Calculated properties

## C<sub>18</sub>H<sub>22</sub>CuN<sub>4</sub>O<sub>8</sub>S<sub>2</sub> (P-1)
r²SCAN+rVV10 results
magnitude of the S quadrupole coupling constant: 1.31 MHz
max. NQR freq. (S): 0.662 MHz

## La4ZnGeO (Cmcm)
r2SCAN results
magnitude of the Ge quadrupole coupling constant: 33.1 MHz
max. NQR freq. (Ge): 5.51 MHz
principal component of the electric field gradient at the oxygen site: 5.02 ×10²¹ V/m²
electric field gradient asymmetry η at the oxygen nucleus: 0.00
magnitude of the O quadrupole coupling constant: 3.11 MHz
max. NQR freq. (O): 0.933 MHz

## Rb<sub>2</sub>ZrMo<sub>3</sub>O<sub>12</sub> (C2/c)
r2SCAN results
magnitude of the Zr quadrupole coupling constant: 18.0 MHz
max. NQR freq. (Zr): 5.02 MHz

## Sr<sub>2</sub>ScIrO<sub>6</sub> (C2/m)
r2SCAN results
magnitude of the Sc quadrupole coupling constant: 1.80 MHz
max. NQR freq. (Sc): 0.372 MHz

## SrB<sub>2</sub>Se<sub>6</sub> (Cmce)
r²SCAN+rVV10 results
magnitude of the B quadrupole coupling constant: 0.281 MHz
max. NQR freq. (B): 0.159 MHz

## CoMnSe4 (P2/m)
r²SCAN+rVV10 results
magnitude of the Mn quadrupole coupling constant: 4.99 MHz
max. NQR freq. (Mn): 1.36 MHz

## MgRh<sub>14</sub>Cu (P4/mmm)
r2SCAN results
magnitude of the Cu quadrupole coupling constant: 3.17 MHz
max. NQR freq. (Cu): 1.59 MHz

## KMgCl3 (P4/mbm)
r2SCAN results
magnitude of the Mg quadrupole coupling constant: 1.56 MHz
max. NQR freq. (Mg): 0.467 MHz

## Ag<sub>3</sub>Zn<sub>2</sub>In (Pmmn)
r2SCAN results
magnitude of the In quadrupole coupling constant: 60.9 MHz
max. NQR freq. (In): 10.0 MHz

## MnHfSnO<sub>6</sub> (P4<sub>2</sub>nm)
r²SCAN+U results
magnitude of the Hf quadrupole coupling constant: 1299 MHz
max. NQR freq. (Hf): 269 MHz
principal component of the electric field gradient at the tin site: 4.39 ×10²¹ V/m²
electric field gradient asymmetry η at the tin nucleus: 0.97

## ordered Sr<sub>0.5</sub>Ca<sub>0.5</sub>Pd<sub>5</sub> (Pmmm)
r2SCAN results
magnitude of the Ca quadrupole coupling constant: 2.62 MHz
max. NQR freq. (Ca): 0.561 MHz

## La<sub>2</sub>Rh<sub>3</sub>CuP<sub>4</sub> (P-4m2)
r2SCAN results
magnitude of the Cu quadrupole coupling constant: 3.80 MHz
max. NQR freq. (Cu): 1.90 MHz

## HfTa<sub>2</sub>Ru (Immm)
r2SCAN results
magnitude of the Ta quadrupole coupling constant: 729 MHz
max. NQR freq. (Ta): 155 MHz
principal component of the electric field gradient at the ruthenium site: 5.30 ×10²¹ V/m²
electric field gradient asymmetry η at the ruthenium nucleus: 0.95
magnitude of the Ru quadrupole coupling constant: 59.0 MHz
max. NQR freq. (Ru): 15.7 MHz

## LaYAsS (R3m)
r²SCAN+rVV10 results
magnitude of the S quadrupole coupling constant: 1.94 MHz
max. NQR freq. (S): 0.972 MHz

## MnSO<sub>3</sub> (R-3)
r²SCAN+U results
magnitude of the S quadrupole coupling constant: 36.5 MHz
max. NQR freq. (S): 18.3 MHz

## Rb<sub>2</sub>Zn<sub>3</sub>GeP<sub>4</sub> (C222)
r2SCAN results
magnitude of the Ge quadrupole coupling constant: 9.92 MHz
max. NQR freq. (Ge): 1.65 MHz
principal component of the electric field gradient at the phosphorus site: 6.00 ×10²¹ V/m²
electric field gradient asymmetry η at the phosphorus nucleus: 0.01

## KNpH<sub>2</sub>Br<sub>8</sub> (P-1)
r²SCAN+rVV10 results
magnitude of the H quadrupole coupling constant: 0.114 MHz
max. NQR freq. (H): 0.086 MHz

## LaNiPtSn<sub>2</sub> (P4/nmm)
r2SCAN results
magnitude of the Ni quadrupole coupling constant: 5.58 MHz
max. NQR freq. (Ni): 2.79 MHz

## Rb3Np3ZrS8 (R-3m)
r²SCAN+rVV10 results
magnitude of the Zr quadrupole coupling constant: 3.94 MHz
max. NQR freq. (Zr): 1.18 MHz

## Cu2ZnIn (P4/mmm)
r2SCAN results
magnitude of the Zn quadrupole coupling constant: 7.07 MHz
max. NQR freq. (Zn): 2.12 MHz
principal component of the electric field gradient at the indium site: -4.21 ×10²¹ V/m²
electric field gradient asymmetry η at the indium nucleus: 0.01
magnitude of the In quadrupole coupling constant: 78.5 MHz
max. NQR freq. (In): 13.1 MHz

## K2(N3)I (P4/mbm)
r2SCAN results
magnitude of the I quadrupole coupling constant: 39.6 MHz
max. NQR freq. (I): 11.0 MHz

## KEu(NH<sub>2</sub>)<sub>3</sub> (P2<sub>1</sub>/c)
r2SCAN results
magnitude of the Eu quadrupole coupling constant: 294 MHz
max. NQR freq. (Eu): 80.8 MHz

## NiO$_6$TeTi (P$\bar{3}$1c)
r²SCAN+U results
magnitude of the O quadrupole coupling constant: 6.13 MHz
max. NQR freq. (O): 1.70 MHz

## Mg<sub>4</sub>GaSn<sub>4</sub> (I4/mmm)
r2SCAN results
magnitude of the Ga quadrupole coupling constant: 5.78 MHz
max. NQR freq. (Ga): 2.89 MHz
principal component of the electric field gradient at the tin site: 7.02 ×10²¹ V/m²
electric field gradient asymmetry η at the tin nucleus: 0.59

## CaMgZn<sub>10</sub> (Pmmm)
r2SCAN results
magnitude of the Mg quadrupole coupling constant: 4.49 MHz
max. NQR freq. (Mg): 1.34 MHz

## ordered CuI<sub>0.5</sub>Cl<sub>0.5</sub> (I-42d)
r2SCAN results
magnitude of the I quadrupole coupling constant: 69.2 MHz
max. NQR freq. (I): 20.8 MHz
principal component of the electric field gradient at the chlorine site: 2.38 ×10²¹ V/m²
electric field gradient asymmetry η at the chlorine nucleus: 0.00
magnitude of the Cl quadrupole coupling constant: 4.70 MHz
max. NQR freq. (Cl): 2.35 MHz

## KSbClF<sub>3</sub> (Pbca)
r2SCAN results
magnitude of the Sb quadrupole coupling constant: 459 MHz
max. NQR freq. (Sb): 138 MHz
principal component of the electric field gradient at the chlorine site: -1.08 ×10²¹ V/m²
electric field gradient asymmetry η at the chlorine nucleus: 0.47
magnitude of the Cl quadrupole coupling constant: 2.13 MHz
max. NQR freq. (Cl): 1.10 MHz

## La2Bi2Ti3O12 (I4/mmm)
r2SCAN results
magnitude of the Bi quadrupole coupling constant: 258 MHz
max. NQR freq. (Bi): 43.0 MHz

## H$_5$MnRb$_2$ (P4/mmm)
r2SCAN results
magnitude of the Mn quadrupole coupling constant: 9.46 MHz
max. NQR freq. (Mn): 2.84 MHz

## Ba2NiF6 (Cmce)
r²SCAN+U results
magnitude of the Ni quadrupole coupling constant: 74.5 MHz
max. NQR freq. (Ni): 37.3 MHz

## Ca<sub>2</sub>Mn<sub>2</sub>N<sub>3</sub> (C2/m)
r2SCAN results
magnitude of the Mn quadrupole coupling constant: 39.6 MHz
max. NQR freq. (Mn): 11.9 MHz

## CuCrTeO<sub>6</sub> (P4<sub>2</sub>nm)
r²SCAN+U results
magnitude of the Cr quadrupole coupling constant: 3.35 MHz
max. NQR freq. (Cr): 1.72 MHz
principal component of the electric field gradient at the tellurium site: -2.13 ×10²¹ V/m²
electric field gradient asymmetry η at the tellurium nucleus: 0.76